Simulation summary

rhombohedral Al3Fe14Dy2 in R3m, No. 160, double counting: fixed, bands: r2scan, kelvin: 600, wavelength: 5000 by r2SCAN+DMFT at 600 K with a fixed double counting (remark: 4f levels left out) => PM-phase bandgap Eg in the DMFT calculation of optical spectra 0.0 eV, DMFT reflectance at 5000 nm 82 %, DMFT absorption coefficient at 5000 nm 25.9 per μm, ∫σ_DMFT(ω)dω/∫σ_band(ω)dω for ħω below 0.5 eV 93 %, share of incident solar energy absorbed by a flat surface in DMFT 34.9 %, visible light transmittance of a 10 nm metal film (DMFT) 21 %